formula, space group, system, theory, remark, result
Fe3Ni2, -, "(110) surface slab, approx. thickness: 8 Å, orientation: {321} (parent cubic basis), substitution: Ru for outermost Fe", PBEsol, -, average nearest-neighbor distance 2.365 Å; vertical distance between the top and bottom atoms 6.900 Å; nearest-neighbor distance between a substituted site and the rest of the film 2.396 Å
Li2H2SeO5, "P21, monoclinic", "N substituting for O (site 3 of 5), doped with 5% nitrogen", HSE06@PBE, doubtful, calculated largest energy gap near the Fermi level 2.992 eV
NaSbO2, "C2/c, monoclinic", -, TPSS, -, calculated band gap Eg 1.5 eV
LiAlO2, P41212, "neutral Al vacancy, 32-atom cell", PBE+D3(BJ), -, net spin magnetization integrated over the cell 3 μB; largest local spin magnetic moment μ_spin 0.697 μB
MnFe2Co2, "Imm2, orthorhombic", "Ir substituting for Co (next to 3 Co, 5 Fe and 4 Mn), 1 out of 14", r2SCAN, -, density of states within about 0.4 eV of the Fermi energy 0.983 states/eV per atom; spin polarisation near the Fermi level -40.16 %; net spin magnetization integrated over the cell 80.9 μB; largest local spin magnetic moment μ_spin 3.015 μB
zinc blende CuBr, -, "(1 1 0) slab, slab thickness = 10.1 Å", CHGNet 0.3.0 (machine-learned potential), -, surface energy σ 0.0 J/m²
ordered Ge0.25Si0.75, "Pmn21, orthorhombic", "(1 0 0) slab, d_slab = 3.9 Å, hydrogen termination", HSE06@PBE, -, E_vac − E_CBM 2.3 eV
In2NP, "Pmc21, orthorhombic", "(1 1 0) slab, slab thickness = 16.6 Å", PBEsol, -, average nearest-neighbor distance 2.232 Å; separation of the film's two opposite outermost atomic planes 15.32 Å; minimum nearest-neighbour distance 2.030 Å